Simulation summary

| Compound | Case | Method | Remark | Quadrupole coupling C_Q of ⁶⁷Zn [MHz] |
|---|---|---|---|---|
| amorphous-phase InGaZnO₄ | Zn atom (bonded to 4 O; 3.37 Å from the defect) at interstitial H (charge -1; as a hydroxyl; nearest metals In at 2.6 Å, Zn at 2.6 Å, Ga at 2.7 Å, In at 2.7 Å and In at 2.7 Å) | LAK on r²SCAN geometries | such values missed their lab check; a learned potential made the glass; metals trap two of the electrons, and in HSE06 such forms are almost never as stable as charge +1 | -13.5 |